First-principles data

crystal & symmetry & system & functional & remark & result \\
\hline
one rhenium atom on an unsupported hexagonal BN monolayer with a 21.8° tilt boundary of five- and seven-membered rings, with N-N bonds & - & - & HSE06+rVV10 on r2SCAN+rVV10 geometries & not checked against measurements; the saddle is unconfirmed; assumes that the spin changes freely & energy barrier for passing through the monolayer from its lowest-energy site 2.74 eV \\
In-Ga-Zn oxide (amorphous, 2:1:2 metal atomic ratio) & - & O atom (bonded to 1 Ga and 3 Zn; 3.44 Å from the defect) at interstitial H (charge -1; as a hydroxyl; nearest metals Zn at 2.4 Å, Zn at 2.5 Å, In at 2.7 Å, In at 2.9 Å and In at 3.0 Å) & r2SCAN & such values missed their lab check; a learned potential made the glass; it may ionize in a larger cell; metals trap two of the electrons, and in HSE06 such forms are almost never as stable as charge +1; includes a lasting rearrangement of the glass; the sign means little, as η is near 1 & ¹⁷O NMR quadrupolar coupling parameter C_Q 2.92 MHz; asymmetry parameter η of the electric field gradient tensor 0.95 \\
amorphous In-Ga oxide (In:Ga = 3:1) & - & Ga atom (bonded to 4 O at 1.83 to 1.89 Å), defect-free, quenched sample 8 & r2SCAN & such values missed their lab check; a learned potential made the glass & ⁷¹Ga C_Q 25.0 MHz; asymmetry parameter η of the electric field gradient tensor 0.22 \\
MgF2(110) & - & ligand transfer F* + AlCl(CH3)2 → Cl* + AlF(CH3)2, which hands Cl to a top Mg atom (originally bonded to 5 F), 1.58 nm² cell & RPBE//r2SCAN+rVV10 & not checked against measurements & E(most strongly bound state found) − E(separated reactants) -0.86 eV \\
bare β-Si3N4(0001) & - & Cl atom (bonded to Si of the surface) of reacted SiHCl3 (split into Cl2HSi (on N and Si) and Cl (on Si)), coverage 0.67 per nm² & HSE06 ΔSCF on r2SCAN+rVV10 geometries & not checked against measurements; the surface is metastable, as it has a lower form; other products may be lower & Cl 2p3/2 core-level shift (CLS) from the line of Cl bound to Si in gas-phase SiHCl$_{3}$ -1.58 eV \\
an As dangling bond (backed by two Ga) near the interface of Al2O3 on As-terminated GaAs(001) & - & 0.7 Å into the GaAs from interface 1, the upper As-terminated (001) face of GaAs against Al2O3, total charge 0, reaction: among the atoms of As• + NH3, a step that breaks As-As, Al-N and N-H and forms As-N, As-H and Al-N & r2SCAN + harmonic transition-state theory & one path at one site in one model; a more direct path may be much lower; only H's modes are counted; no tunnelling; not checked against measurements & forward-rate isotope ratio, H over D, at T = 125 °C 6.4; forward-rate isotope ratio, H over D, at T = 400 °C 3.0; kinetic isotope effect on the reverse rate constant, k$_{H}$/k$_{D}$, at 125 °C 2.3; kinetic isotope effect on the reverse rate constant, k$_{H}$/k$_{D}$, at 400 °C 1.8 \\
pristine (101) facet of anatase TiO$_{2}$ & - & ligand transfer O* + CCl4 → O-CCl3* + Cl*, which hands Cl to a top Ti atom (originally bonded to 5 O), 1.55 nm² cell & r2SCAN+rVV10 & the saddle may be that of another motion & ZPE correction to the activation energy from the adsorbed state -0.01 eV; zero-point correction to the apparent activation barrier, measured from the separated reactants 0.01 eV \\
polar orthorhombic HfO$_{2}$ (Pca2₁) with C on 1.56% of anion sites, charge-compensated by vacancies on 1.56% of O sites & - & stress-free, Hf32CO62 cell, single domain, axis 1 the long one and 3 along the polarization as counted from fluorite & r2SCAN & not checked against measurements & piezoelectric charge coefficient (d33) -0.9 pm/V; piezoelectric charge coefficient (d31) -3.7 pm/V; piezoelectric charge coefficient (d32) -1.4 pm/V; piezoelectric charge coefficient (d15) -2.7 pm/V; piezoelectric charge coefficient (d24) 7.8 pm/V; d33,f (clamped film, along c) -2.33 pm/V \\
Ga$_{2}$O$_{3}$ with an amorphous structure & - & Ga atom (bonded to 4 O at 1.79 to 1.87 Å), defect-free, quenched sample 7 & HSE06 on r2SCAN geometries & such values missed their lab check; a learned potential made the glass & ⁷¹Ga C_Q -19.9 MHz \\
bixbyite Y$_{2}$O$_{3}$ & - & native O interstitial neighboring Zr replacing Y, charge -2, C1 symmetry, local vibrational mode: the highest of 2, mainly a stretch of Zr-O & HSE06 at r2SCAN's lattice & its lab check passed, but had no case like this & ω$_{harm}$ 680 cm⁻¹ \\
GaAs & - & Ti replacing Ga, charge -1, spin 1, about Td symmetry, nucleus: Ga with 4 As at 2.42 to 2.47 Å, 4.03 Å from the atom with the most spin, mean of 12 alike & HSE06 & the isotropic part lacks core polarization & ⁶⁹Ga A-tensor eigenvalue of least magnitude 50.1 MHz; ⁶⁹Ga A-tensor eigenvalue of intermediate magnitude 50.1 MHz; largest-magnitude principal value of the ⁶⁹Ga hyperfine tensor 53.5 MHz \\
amorphous gallium zinc oxide with an atomic Ga:Zn ratio of 1:1 & - & Ga atom (with a share of the trapped electrons; neighbours O at 1.82, 1.90 and 2.00 Å; nearest metal Zn at 2.39 Å; 1.39 Å from the defect) at an O vacancy (charge 0; the missing O was bonded to 2 Ga and 1 Zn; nearest metals Ga at 1.4 Å, Zn at 1.8 Å, Ga at 2.0 Å, Zn at 3.1 Å and Zn at 3.2 Å) & LAK on r2SCAN geometries & such values missed their lab check; a learned potential made the glass & ⁷¹Ga C_Q -34.1 MHz; asymmetry parameter η of the electric field gradient tensor 0.46 \\
Al diffusion along the coincidence interface of Ru(0001) with O-terminated α-quartz SiO2(0001) & - & matched at 13:4 surface cells, rotated by 13.9°, SiO2 strained by -0.9% and -0.9% & PBEsol & the same calculation in r2SCAN missed its lab check; an idealized interface & energy change on segregation from the lowest-energy site in bulk Ru (negative if energetically favourable) -2.70 eV \\
initially unpassivated ruthenium (10$\bar{1}$0) surface with fluorine adsorbed to an areal density of 4.4 atoms/nm² & - & 0.92 nm² cell & r2SCAN+rVV10 & its electronic state is in doubt; r2SCAN+rVV10's magnetism here may be an artefact; this method missed its lab check on level shifts & vacuum level relative to the Fermi level 6.07 eV; Φ(modified) − Φ(unmodified) 1.21 eV \\
polar orthorhombic (Pca21) ZrO2 with Sc on 12.5% of the cation sites and Mo on 6.25% of the cation sites & - & stress-free, one quasi-random Zr26Sc4Mo2O64 cell, uniform polarization reversal with the polar and spacer layers swapping roles & HSE06 on r2SCAN+rVV10 geometries & not checked against measurements; the band's highest image may be no saddle; may be too low, as this method's own top may lie elsewhere; another path to the same state is lower & ferroelectric switching barrier 2.7 meV per formula unit \\
zinc-blende GaP & F-43m & Si on Ga's site next to a vacancy of P, charge -1, spin 1/2, about C1 symmetry, nucleus: Ga with 3 P at 2.40 to 2.55 Å and 1 Ga at 2.69 Å, 3.45 Å from the atom with the most spin & r2SCAN on HSE06 geometries & a lower, rearranged state exists & atomic spin population (Voronoi partitioning) 0.044 electrons \\
α-Al2O3 & R-3c & Y on Al's site next to interstitial O, charge 0, atom: O with 1 O at 1.43 Å, 1 Al at 1.72 Å and 1 Y at 2.36 Å, part of the defect & r2SCAN ΔSCF & such values missed their lab check & binding-energy shift of the O 1s photoemission peak from its position in the defect-free material 1.18 eV; initial-state component of the oxygen 1s XPS chemical shift, referenced to the defect-free host 1.25 eV; final-state relaxation contribution to the O 1s BE shift from the perfect-lattice value -0.07 eV \\
bare Ni(111) & - & ordered monolayer of the amine C4H11N (R-NH2 → RNH2*, R = butyl), 3.85 molecules per nm², 1 per cell & optB88-vdW on rev-vdW-DF2 geometries & not checked against measurements; noisy by about 0.05 eV & work function Φ of the uncoated substrate 5.39 eV \\
clean (001) surface of silicon with 2×1 periodicity & - & reaction GeH3C4H9(g) → GeH2C4H9* + H* (dissociative adsorption) at facing atoms of two dimer rows (bare Si and bare Si), 2.36 nm² cell & r2SCAN+rVV10 & this method missed its lab check on barriers; no saddle was found; the barrier from the intact adsorbed state is unknown & barrier height with respect to the start of the path 0.00 eV \\
C on O's site with added H near the interface of amorphous SiO2 on amorphous InGaZnO4 (model 2) & - & 1.9 Å into the amorphous InGaZnO4 from interface 1 & HISS & one site in one model; shallow levels aren't counted; the passivant doesn't stay bonded at the defect; includes a wider rearrangement of the stack; its depth differs with its charge & equilibrium charge state for E$_{F}$ = E$_{VBM}$ of a-InGaZnO$_{4}$ 7 e; charge state of lowest formation energy at the conduction band minimum of amorphous InGaZnO$_{4}$ -1 e \\
amorphous indium gallium oxide with an atomic In:Ga ratio of 1:1 & - & O atom (bonded to 2 In and 1 Ga; 2.63 Å from the defect) at interstitial H (charge -1; as a hydroxyl; nearest metals Ga at 2.4 Å, In at 2.5 Å, In at 2.6 Å, Ga at 2.6 Å and Ga at 2.8 Å) & LAK on r2SCAN geometries & such values missed their lab check; a learned potential made the glass; it may ionize in a larger cell; metals trap two of the electrons, and in HSE06 such forms are almost never as stable as charge +1; includes a lasting rearrangement of the glass & ¹⁷O NMR quadrupolar coupling parameter C_Q 2.79 MHz \\
hydroxylated m-HfO$_{2}$($\bar{1}$11) with terminal and bridging OH coverages of 2.3 and 2.3 nm⁻² & - & C atom (in C5H6HfO; bonded to H, 2 C and Hf; one of 5 alike) of the adsorbed product of the step (O)2Hf(C5H5)(NMe2)* + H2O → (O)2Hf(C5H5)(OH)* + HNMe2 (earlier: HfCp(NMe2)3 binds at O-H and loses NMe2 as HNMe2, then the grafted group loses NMe2 as HNMe2 to another O-H), coverage 0.76 per nm² & r2SCAN ΔSCF on r2SCAN+rVV10 geometries & not checked against measurements; the product may have lower forms & BE(C 1s) − BE(C 1s of C bonded to H, 2 C and Hf in gaseous HfCp(NMe2)3) -0.19 eV \\
In-Ga-Zn oxide (amorphous, 1:3:6 metal atomic ratio) & - & O atom (bonded to 1 In and 2 Ga; 3.40 Å from the defect) at an O vacancy with one H 3.7 Å away (charge -1; as H on metal; the missing O was bonded to 1 Ga and 3 Zn; the metals nearest to the vacant site are Ga at 1.3 Å, Ga at 1.7 Å, Zn at 2.3 Å, Zn at 3.3 Å and Zn at 3.4 Å) & HSE06 on r2SCAN geometries & such values missed their lab check; a learned potential made the glass; metals trap two of the electrons, and in HSE06 such forms are almost never as stable as charge +1 & ¹⁷O NMR quadrupolar coupling parameter C_Q 5.37 MHz \\
wurtzite GaN & P63mc & B on Ga's site next to Mn on Ga's site, charge 0, spin 2, about C1 symmetry, nucleus: Ga with 4 N at 1.94 to 1.96 Å, 3.24 Å from the atom with the most spin & DD-PBE0 on HSE06 geometries & the isotropic part lacks core polarization & gallium-69 contact hyperfine constant 15.1 MHz; dipolar hyperfine coupling T(⁶⁹Ga) (A∥ = A$_{iso}$ + 2T) 1.20 MHz \\
earliest transition state on the aqueous HF reaction path that cleaves the Hf-N bond of the oxidised Hf nitride surface cluster HfF$_{3}$-NH$_{2}$ & - & 3 further explicit waters, etchant at 1 mol/L, a path on which the metal first binds the new group; at this point: Hf-F forms and H transfer & ωB97M-V/SMD//B3LYP-D4 & - & Hf-N WBO (bond to leaving group) 0.36; net atomic charge of the hafnium centre from intrinsic atomic orbitals 1.82 e; IAO charge on the leaving N -0.79 e; Hf-F Wiberg bond order (forming bond) 0.13 \\
3C-SiC & F-43m & Ga on C's site, charge +1, 2 unpaired electrons, no free-carrier scattering & PBEsol (partly with r2SCAN force constants) + T-matrix and Boltzmann transport & the same calculation in r2SCAN missed its lab check on dopants that give free carriers; the defect's scattering is probably a little low; leaves out scattering by the defect's spin or reorientation; may not be converged in the phonon mesh; rough, as it's largely extrapolated to long waves; rough, as its electronic state depends on the k-points; sensitive to a small gap between the defect's levels & phonon thermal conductivity at 300 K and a defect density of 1 × 10²¹ cm⁻³ 53.4 W m-1 K-1 \\
zb-AlN:Li,Si with Li on 4.17% and Si on 8.33% of cation sites & - & stress-free, one quasi-random Al42Si4Li2N48 cell & HSE06 on r2SCAN+rVV10 geometries & not checked against measurements & energy above the wurtzite phase 80.3 meV per formula unit \\
amorphous gallium zinc oxide with an atomic Ga:Zn ratio of 2:1 & - & O atom (bonded to 3 Ga and 1 Zn; 3.41 Å from the defect) at an O vacancy holding one H (charge +1; as H on metal; the missing O was bonded to 2 Ga and 2 Zn; nearest metals Ga at 1.7 Å, Ga at 2.2 Å, Zn at 2.5 Å, Zn at 2.5 Å and Zn at 2.9 Å) & r2SCAN & not checked against measurements; a learned potential made the glass; without the cell's charged background, about 0.2 eV higher per unit of positive charge; with the core hole its sign may differ & O 1s binding energy shift without final-state effects, relative to the O average in the defect-free film -0.07 eV; initial-state contribution to the O 1s binding energy shift, referenced to the same atom with no defect present 0.15 eV \\
clean TiN(100) & - & ordered monolayer of the phosphonic acid C18H39O3P (R-PO(OH)2 → RPO3H* + ½ H2, R = octadecyl), 3.2 molecules per nm², 2 per cell & rev-vdW-DF2 & not checked against measurements & ΔE$_{rxn}$ per molecule (vs uncoated surface + gas, negative if favourable) -4.44 eV; grafting energy per unit area from the vapour onto the ungrafted surface (negative = favourable) -14.2 eV/nm²; work function Φ of the uncoated substrate 3.19 eV \\
reaction [Fe(H$_{2}$O)$_{6}$]²⁺(aq) + I⁻(aq) ⇌ [FeI(H$_{2}$O)$_{5}$]⁺(aq) + H$_{2}$O & - & - & ωB97M-V/SMD//B3LYP-D4 with 12 explicit outer waters & this method missed its lab check; the method's mean absolute error on like measurements is 2.5 log units & binding constant expressed as log10 K at 25 °C -1.5; standard reaction Gibbs energy at 25 °C 8.8 kJ mol⁻¹ \\
diamond (C) & - & substitutional Mg dopant neighboring a substitutional B dopant, charge 0, Cs but nearly C3v symmetry & HSE06 at r2SCAN's lattice & - & average B–C bond length over 3 bonds to the defect B 1.518 Å \\
O vacancy with added H and F near the interface of amorphous HfO$_{2}$ on amorphous SiO$_{2}$ & - & 0.3 Å into the amorphous HfO2 from interface 1 & HISS & one site in one model; not checked against measurements & energy to remove the bound H and F as free atoms at constant charge +1 6.94 eV; energy to remove the bound H and F as free atoms at constant charge 0 8.29 eV; binding energy of one H and one F atom with respect to free atoms, positive for bound, Fermi level at the amorphous HfO$_{2}$ conduction-band edge 10.13 eV \\